First-principles data

* Cd5Pt (#187): PBEsol (remark: without LO-TO splitting) top zone-centre optical mode 172 cm-1
* Pt4MoW (#123): PBEsol second-order elastic constant C33 447.3 GPa, second-order elastic constant C44 120.3 GPa, Poisson's ratio (Hill) 0.310, polycrystalline longitudinal sound velocity 4.847 km s⁻¹, isotropic aggregate V_S 2.542 km s⁻¹, Debye temperature Θ_D from the average sound velocity 343.1 K
* GaBP2 (#160), biaxial ε_∥ = +3%, (0001) plane: r2SCAN V/N 16.6 Å³/atom
* TiAg2MgS4 (#121): r²SCAN+D3(BJ) directional harmonic mean hole mass ⟨1/m_h*⟩⁻¹ 2.049 m_e
* Al2AsSb (#160), uniaxial strain ε = +0.5% along [11-20]: PBEsol (remark: without LO-TO splitting) top zone-centre optical mode 355 cm-1
* elpasolite AlLiK2H6, biaxial ε_∥ = +1.6%, (001) plane: r2SCAN density ρ 1.638 g cm⁻³, mean nearest-neighbour distance 2.003 Å, minimum distance from Li to its nearest neighbors 2.064 Å, longest Li bond length in the first coordination shell 2.170 Å, perpendicular strain ε_⊥ along the (001) normal -1.282 %; vs observed: unstrained AlLiK2H6 (R-3m): density 1.571 g/cm³
* Al3ZnLa2 (#166): PBEsol DOS within ~0.2 eV of E_F 0.480 states/eV per atom, VRH shear modulus G 42.92 GPa, VRH-averaged elastic modulus E 107.0 GPa, second-order elastic constant C11 131.3 GPa, second-order elastic constant C12 34.92 GPa, second-order elastic constant C13 44.71 GPa
* MoHf4 (#87): PBEsol V/N 20.1 Å³/atom
* CaSrN4 (#5), uniaxial strain ε = -1% along [010]: r2SCAN V/N 14.0 Å³/atom
* LuNaSe2 (#166): MACE-MPA-0 (machine-learned potential) (remark: without LO-TO splitting) top zone-centre optical mode 172 cm-1
* Al2Cu2SeSTe2 (#5): PBE0 theoretical bandgap 2.52 eV
* Sr6SiO8 (#225): rigid-ion Morse (force field) VRH shear modulus G 47.11 GPa, VRH-averaged elastic modulus E 118.0 GPa, second-order elastic constant C11 157.0 GPa, second-order elastic constant C12 40.68 GPa, second-order elastic constant C44 40.91 GPa, Poisson's ratio (Hill) 0.253
* GaHfCo2 (#123), biaxial ε_∥ = +3%, (001) plane: MACE-MPA-0 (machine-learned potential) (remark: without LO-TO splitting) top zone-centre optical mode 182 cm-1
* HgCdMgS3 (#44): PBEsol (remark: without LO-TO splitting) top zone-centre optical mode 345 cm-1
* TlLaSe2 (#166): SevenNet-l3i5 (machine-learned potential) ΔH_f -1.46 eV atom⁻¹
* CuCr2MnN (#123): PBEsol V/N 10.5 Å³/atom